calcium subnitride (11-20) surface (space group #166), 5.4 Å thin film | DFT-PBE | γ_surf: 0.9 J m-2
Hg₃SeTe₂ (100) surface (space group #119), 6.8 Å thin film | DFT-PBE (remark: doubtful: it includes the strain energy of another functional's geometry) | γ_surf: 0.1 J m-2
Fe3Co2Pd (space group Cmmm), (100) surface, 4.0 Å film | MACE-MPA-0 (machine-learned potential) | γ_surf: 1.8 J m-2
Cd₄S₃Se₂Zn (100) surface (space group #44), 8.2 Å thin film | PET-OMAD-S (machine-learned potential) | γ_surf: 0.4 J m-2